When InGa5Sb6 (indium gallium antimonide) (R3) is calculated with DFT-PBEsol, the bulk modulus K is 49 GPa. We ran hybrid DFT (HSE06) on the Hf-Zr-Zn-In compound HfZrZnIn (P4mm) and found that its bulk modulus K is 105 GPa. We ran MACE-MPA-0+D3(BJ) (machine-learned potential) on InGaSeTe (P3m1) and found that its bulk modulus K is 28 GPa. We ran PET-OMat-S (machine-learned potential) on Ca3La2 (R-3m) and found that its bulk modulus K is 20 GPa. We ran PET-MAD-S 1.6 (machine-learned potential) on Al5P2AsN2 (I-4m2) and found that its bulk modulus K is 119 GPa. When InAlTe3 (indium aluminum telluride) (Cmc2_1) is calculated with rVV10, the bulk modulus K is 28 GPa. When Li4Se3S (P3m1) is calculated with MACE-MPA-0 (machine-learned potential), the bulk modulus K is 26 GPa. When the Sr-Ca-Ga compound SrCa2Ga3 (P4/mmm) is calculated with PET-OMAD-S (machine-learned potential), the bulk modulus K is 35 GPa.